Simulation summary

With LAK ΔSCF on r2SCAN geometries, we obtain for a Ga atom (neighbours O at 1.82, 1.85, 1.85 and 1.88 Å; nearest metal Zn at 2.82 Å) in am-InGaZnO4 (pristine structure from quench run 6) (remark: not checked against measurements; a learned potential made the glass) a core-level Ga 2p binding-energy shift (relative to its element's mean in the defect-free film) of 0.17 eV.